First-principles data

Within DFT-HSE06, a lithium–iron defect pair (Li_Ga–Fe_Ga) in α-GaN (charge -2, spin 5/2, about Cs symmetry, nucleus: Ga with 4 N at 1.93 to 1.96 Å, 3.21 Å from the atom with the most spin, mean of 2 alike) (remark: the isotropic part lacks core polarization) is found to have a ⁶⁹Ga principal hyperfine coupling constant (smallest in magnitude) of 6.14 MHz, a gallium-69 hyperfine parameter along the principal axis of second-strongest coupling of 6.97 MHz and a principal value of A(⁶⁹Ga) with the greatest magnitude of 9.06 MHz.